Calculated properties

* cobalt palladium silicide (CoPd<sub>3</sub>Si<sub>8</sub>) (space group No. 166): PET-OMat-S (machine-learned potential) (remark: doubtful: it relaxed to a cell whose proportions differ from the given one's by over 8%) lowest optical phonon at the zone centre (negative if imaginary) 41.64 cm⁻¹
* GaInNSb (space group No. 25): MACE-MPA-0 (machine-learned potential) (remark: doubtful: it relaxed to a cell whose proportions differ from the given one's by over 8%) lowest optical phonon at the zone centre (negative if imaginary) 68.75 cm⁻¹